Formula & Symmetry & Case & Theory & Remark & Result \\
\hline
CoSi & P213 & Nb on Si's site & LAK + defect scattering theory & not checked against measurements; only the initial slope, as a whole at.% may add far less; may not be converged with the cell's size & dilute-limit defect resistivity per at.% 105 μΩ cm per at.% \\
gaseous GeH3(SiMe3) & - & name: (trimethylsilyl)germane & binary-encounter-Bethe (BEB) theory on Hartree-Fock orbitals with an ωB97M-V threshold & not checked against measurements & k$_{iz}$ (Maxwellian, T$_{e}$ = 2 eV) 4e-16 m³/s; k$_{iz}$ (Maxwellian, T$_{e}$ = 3 eV) 3.4e-15 m³/s; k$_{iz}$ (Maxwellian, T$_{e}$ = 5 eV) 2.3e-14 m³/s; k$_{iz}$ (Maxwellian, T$_{e}$ = 10 eV) 1.2e-13 m³/s \\
amorphous Ta$_{2}$O$_{5}$ with 4.7 OH/nm² & - & reaction HfCp2Cl2 → Hf(C5H5)2Cl* + Cl* (HfCp2Cl2 = dichlorobis(cyclopentadienyl)hafnium), 1.27 nm² cell & HSE06-D3(BJ)//r2SCAN+rVV10 & r2SCAN+rVV10 missed its lab check on barriers; one patch of a glass that a learned potential made; the slab has a lower form & E$_{a}$ from the adsorbed state 0.59 eV; ΔE$_{TS}$ (vs. separated reactants) -1.16 eV \\
HfO2 & Pca21 & S on O's site, on the 4a site with 3 Hf + 1 O neighbours at a mean 2.21 Å, with the pure elements as reservoirs & HSE06 & not checked against measurements & E$_{form}$ (E$_{F}$ at midgap) 5.11 eV; lowest-formation-energy charge state at midgap 0.00 e; formation energy (charge +4, Fermi level at VBM) -1.33 eV; formation energy (charge +2, Fermi level at VBM) 1.29 eV; formation energy (charge 0, Fermi level at VBM) 5.11 eV \\